a free-standing (110) film of 6 cation layers cut from tetragonal (P42/nmc) HfO2, indexed on a 3.6 × 3.6 × 5.2 Å cell, at +3% biaxial strain, bare, held to its symmetry | PBEsol on r2SCAN+rVV10 geometries (remark: not checked against measurements) | bulk energy difference ΔE (equally strained parent crystal minus unstrained monoclinic P21/c) 209.5 meV per cation